Computed values

copper hafnium oxide (Cu<sub>4</sub>HfO<sub>4</sub>) [P2<sub>1</sub>] by r2SCAN meta-GGA → magnetic moment per atom 0.0 μB per atom